Calculated properties

formula, symmetry, case, method, boron-11 quadrupole coupling constant (QCC) [MHz], spin density integrated over the atom's Voronoi cell [electrons]
h-BN, P6₃/mmc, "N-site vacancy paired with C incorporated on the B sublattice (VN–CB), at the measured lattice, charge +1, spin 1/2, about C2v symmetry, nucleus: B with 2 N at 1.42 to 1.47 Å, 2.66 Å from the atom with the most spin, mean of 2 alike", r2SCAN on HSE06 geometries, 3.49, 0.133